Al5P2As3 (space group I-4m2), (1 0 0) face, 4.0 Å slab; DFT (LDA) (remark: doubtful: it includes the strain energy of another functional's geometry); surface energy per unit area: 0.80 J m-2
hexagonal FeSe (space group P63/mmc), (11-20) face, 7.7 Å slab; DFT (LDA) (remark: doubtful: it includes the strain energy of another functional's geometry); surface energy per unit area: 1.50 J m-2
θ-Al2O3 (space group C2/m), neutral Al vacancy (6-fold site), 30-atom cell, O-rich; DFT-PBEsol; formation energy: 5.00 eV
Sn4SO3, two-dimensional crystal; SevenNet-0 (machine-learned potential) (remark: doubtful: the cell and its end members may not have kept one structure); E_mix (reference: SnO and SnS sheets of the same type): 95.29 meV per atom
AlBP2 (space group P-4m2), Si substituting for P, 1 in 16; DFT-PBE (remark: doubtful: it includes the strain energy of another functional's geometry); substitutional energy: 1.48 eV
GaTe, two-dimensional crystal; rSCAN; electron affinity (EA): 3.78 eV
Ta3CN2 (space group Amm2), (0 1 0) face, 4.6 Å slab; MACE-MPA-0 (machine-learned potential); surface energy per unit area: 2.67 J m-2
TiNb2MoN4 (space group P-6m2), (11-20) surface, 4.4 Å film; DFT-PBE; work function φ: 3.57 eV
MnP, (100) film, about 8 Å thick, with Te for the outermost P; DFT (LDA); DOS within ~0.2 eV of E_F: 0.785 states/eV per atom; spin polarization near E_F: -36.68 %; maximum local spin moment: 2.901 Bohr magnetons
Ba4SnPbO8 (space group Cmmm); r2SCAN+D3(BJ); enthalpy of formation: -2.51 eV atom⁻¹
HfZrSn2S8 (space group Pm); rev-vdW-DF2; volume: 22.8 A^3/atom
ScTi3N4 (space group Cmmm), C substituting for N (next to 1 Sc and 5 Ti), 12.5% C; DFT-PBEsol; DOS within ~0.4 eV of E_F: 0.336 states/eV per atom
AuCuBi (space group P4/nmm), (1 0 0) face, 10.5 Å slab; DFT (LDA) (remark: doubtful: it includes the strain energy of another functional's geometry); surface energy per unit area: 0.87 J m-2
Pt2Si3 (space group P63/mmc), neutral vacancy on the Pt sublattice, 30 atoms per supercell; DFT-PBE; DOS within ~0.4 eV of E_F: 0.258 states/eV per atom
rock-salt TiN, neutral N self-interstitial, 54 atoms per supercell; DFT (LDA); DOS within ~0.4 eV of E_F: 0.378 states/eV per atom
Pb2ZrTiO6 (space group P4mm), Al incorporated on the Pb sublattice, on 1 of 6 sublattice sites; DFT-PBE; calculated largest eigenvalue gap in the neighborhood of the Fermi level: 2.341 eV; calculated HOMO-LUMO gap: 0.000 eV
K2HgO2 (space group I4/mmm), (1 0 0) face, 5.8 Å slab; DFT-PBEsol; ionization potential (IP): 3.08 eV
V2AsP (space group Amm2); optB88-vdW; DOS within ~0.4 eV of E_F: 0.822 states/eV per atom; VP–VAs mixing energy (P63/mmc endmembers as reference): 8.920 meV per atom
InAlO3 (space group R32), neutral In antisite on the Al site, 40-atom cell, chemical potentials of the pure elements; SevenNet-0 (machine-learned potential); formation energy: 3.71 eV
CsNaCl2 (space group R-3m), (11-20) face, 8.9 Å slab; DFT-PBE; mean NN distance: 2.882 Å; slab thickness d between the centres of the outermost atoms: 8.184 Å; minimum nearest-neighbour distance: 2.694 Å
CaF2-type NiSi2, (1 1 1) face, 12.6 Å slab; DFT-r2SCAN; DOS within ~0.2 eV of E_F: 0.292 states/eV per atom
Ir2NbVO8 (space group Pmmm), Cl incorporated on the O sublattice (next to 1 Ir and 2 Nb), on 1 of 16 sublattice sites; DFT (LDA) (remark: doubtful: it includes the strain energy of another functional's geometry); substitutional energy: 3.91 eV
CaMoO4 (space group I41/a), (001) surface, 8.3 Å film; DFT-r2SCAN; surface energy per unit area: 0.56 J m-2
SnGe2WO8 (space group Cmm2); DFT-PBE; DOS within ~0.4 eV of E_F: 0.230 states/eV per atom